Computed values

At the r2SCAN+rVV10 level, manganese disulfide (P6<sub>3</sub>mc, No. 186) (↑↓↑↓ spin order) shows a net moment of 0.00 μB per atom.
According to r2SCAN+D3(BJ)-ATM, intermetallic Pt<sub>5</sub>Ag<sub>3</sub> (Amm2, No. 38) ((001) biaxial strain, ε = +1%) has a density of states within about 0.2 eV of the Fermi level of 0.771 states/eV per atom.
According to mBJ, Ga2TaSbO8 (Cmmm) (at 12 GPa) has a calculated smallest direct gap of 3.779 eV.
At the MACE-MPA-0 (machine-learned potential) level, intermetallic VFe<sub>5</sub>Al<sub>2</sub> (R-3m, No. 166) shows a bulk modulus of 192 GPa.